Compound & Space group & Theory & Modulus of elasticity in shear [GPa] & E-modulus [GPa] \\
\hline
Rh₃NdSi₂ & Imma & r²SCAN & 100 & 254 \\